1. Ni5MnTe [P4/mmm, No. 123]: r2SCAN meta-GGA total DOS at the Fermi energy calculated with SOC 0.51 per eV per atom
2. Al2Pd3NiLa2 [P3m1, No. 156]: r2SCAN meta-GGA width of the hyperbolic frequency range 0.00 eV, mean interband ε″ (800–2500 nm) 31